Calculated properties

RPBE predicts that grain boundary diffusion of Bi along the Σ5 (210)[001] symmetric tilt grain boundary in fcc Cu (remark: the same calculation in r2SCAN missed its lab check) has a diffusion activation energy along [001], including any defect formation of 1.44 eV and a diffusion activation energy along [1-20], including any defect formation of 1.64 eV.
rev-vdW-DF2 predicts that the band of the Ge-O stretch of OH bonded to Ge (mixed with the motion of the slab's own bonds; the lower in wavenumber of 2 such; one mode per cell) at the reacting site after the step Ge-O-H* + Hf(NMe2)4 → Ge-O-Hf(NMe2)3* + HNMe2 (earlier: GeCl4 binds at O-H and loses Cl as HCl, then H2O replaces the grafted group's Cl with OH, releasing HCl (three times)) on α-cristobalite SiO2(101) with 4.9 single silanols per nm² (1.6 nm² cell) (remark: the product may have lower forms) has a mean bond distance of the stretching bonds of 1.781 Å.
r²SCAN+rVV10 gives rutile SnO2 (110), bare to start, with adsorbed H at 1.6 per nm² (surface unit cell of 1.29 nm²) (remark: electrons probably enter the slab's conduction band, so it's sensitive to the cell and method; sensitive to the slab's thickness) a pre-modification mean Bader charge of surface O that becomes bonded to 1 added H of -1.22 e, a mean Bader charge of surface O bonded to 1 added H, after modification of -1.27 e, a mean O–Sn back-bond length before modification, for back bonds that stay intact, surface O bonded to 1 of the added H of 1.978 Å and a mean O–Sn back-bond length after modification, intact back bonds of surface O bonded to 1 added H of 2.117 Å.
DFT (r2SCAN) predicts that a Ga atom (bonded to 4 O; 3.40 Å from the defect) at an O vacancy (charge +2; the missing O was bonded to 1 In and 3 Ga; nearest metals In at 2.0 Å, Ga at 2.3 Å, Ga at 2.3 Å, Ga at 2.6 Å and Ga at 3.4 Å) in amorphous 1:2:1 indium-gallium-zinc oxide (remark: such values missed their lab check; a learned potential made the glass; includes a lasting rearrangement of the glass) has a C_Q (e²qQ/h) of ⁷¹Ga of 9.3 MHz and an electric field gradient asymmetry parameter of 0.59.
optB88-vdW on rev-vdW-DF2 geometries gives an ordered monolayer of the phosphonic acid C8H19O3P (R-PO(OH)2 → RPO3* + H2, R = octyl) on bare Pt(111) (3.75 molecules per nm², 1 per cell) (remark: this kind of calculation missed its lab check; such changes were mostly too negative; noisy by about 0.05 eV) a change in work function after coating (Δφ) of -1.39 eV.
DFT (r2SCAN) gives As_i in 4H-SiC (4H polytype, neutral, 1 unpaired electron(s)) a minimum principal value of the onsite force-constant tensor Φ_ii of the arsenic atom of 24.8 eV/Å², a middle eigenvalue of the on-site force-constant matrix of As of 26.0 eV/Å² and an on-site force constant of As along the stiffest direction of 26.1 eV/Å².
r²SCAN+rVV10 gives a C atom (bonded to 2 H, N and C) of intact adsorbed (3-aminopropyl)triethoxysilane on a-Al2O3 with OH coverage of 7.2 nm⁻² (surface coverage 0.45 nm⁻²) (remark: one small patch, and a learned potential made the glass; the surface is metastable, as it has a lower form) a C–H bond length of 1.09 Å, a C–N bond length of 1.48 Å, a C-C bond distance of 1.52 Å and a z − z(top heavy atom of the adsorbate-free surface) of 1.0 Å.
rev-vdW-DF2//r²SCAN+rVV10 gives the etch step (*Ge)3GeH + Br2(g) → (*Ge)2GeHBr + *GeBr (Br2 breaking the Ge-Ge back bond) on hydrogen-terminated germanium (111) with one Ge-H bond per top-layer atom (1.25 nm² supercell) (remark: not checked against measurements; a ligand bridges two atoms, which the equation doesn't show; other bonds change too) an E(product) − E(separated reactants) of -0.36 eV.
hybrid DFT (HSE06) gives Co_Si in Si2N2O (Cmc21) (net magnetization 5 μB (q = 0), 4 μB (q = -1)) (remark: such barriers missed their lab check, and real ones can be far lower) an E_b,p (classical, CC diagram, q = -1 before capture) of 0.15 eV and a Marcus barrier for valence-band hole capture by the -1 charge state of 0.14 eV.
PBEsol on rescaled r²SCAN geometries predicts that He trapped at a vacancy of V in VSi2 (P6222) (He coordinated by 10 Si and 4 V) (remark: not checked against measurements) has a vacancy trapping energy of interstitial helium neglecting zero-point energy (positive when trapping is favorable) of 3.63 eV and a He–vacancy binding energy (relative to interstitial He, positive for attraction, with r2SCAN ZPE correction) of 3.64 eV.
DD-PBE0 on HSE06 geometries predicts that La on Hf's site next to a vacancy of O in HfZrO4 (Pc) (polar orthorhombic phase, Hf and Zr in alternate (001) planes, charge -2, spin 1/2, on the O site with 2 Hf and 1 Zr at a mean 2.11 Å, about C1 symmetry, nucleus: Zr with 7 O at 2.00 to 2.29 Å, with the most spin) has a net unpaired spin inside the atomic Voronoi polyhedron of 0.238 electrons.
binary-encounter-Bethe (BEB) theory on G0W0 levels//ωB97X-D3(BJ) gives gaseous Ni(MeCp)2 (name: bis(methylcyclopentadienyl)nickel) (remark: not checked against measurements) an electron-impact TICS at 8 eV of 0.237 Å², an electron-impact TICS at 10 eV of 1.29 Å², an electron-impact TICS at 12 eV of 2.77 Å², an electron-impact TICS at 15 eV of 6.23 Å², an electron-impact TICS at 20 eV of 13.2 Å² and an electron-impact TICS at 30 eV of 23.4 Å².